Calculated properties

Formula, Space group, Method, Density of states within about 0.2 eV of the Fermi level [states/eV per atom]
Nb4C3, #160, PBEsol, 0.449